Computed values

Within r²SCAN, the point defect Pt_i in α-Al2O3 [R-3c, no. 167] (in the most stable geometry along its diffusion pathway) (remark: a rival form or path lies close; not checked against measurements) is found to have a relaxation volume (charge +2, Fermi level at the valence band top) of 23.2 Å³ and a relaxation volume (charge +2, Fermi level at the conduction band bottom) of 39.1 Å³.

Within PBEsol ΔSCF on r²SCAN geometries, a Hf atom (bonded to 5 O at 1.99 to 2.25 Å and 1 Cl at 2.52 Å; bonded to the added Cl; 3.5 Å into the monoclinic HfO2(001) from the electrode's outer plane) at Cl on O's site (2.2 Å into the monoclinic HfO2(001) from the electrode's outer plane) in a stack of monoclinic-phase HfO2(001) capacitor with TaN(001) electrodes (remark: atoms' shifts narrowly missed their lab check; one small model of the interface; the stack has a lower, rebuilt form; a final state screened by an electron from the metal, up to 1 eV under the poorly screened one; the oxide's binding energies are probably too high) is found to have a difference of the Hf 4f binding energy from that of gaseous HfF4 (the solid's counted from the Fermi level, and the gas's from the vacuum level) of -8.42 eV.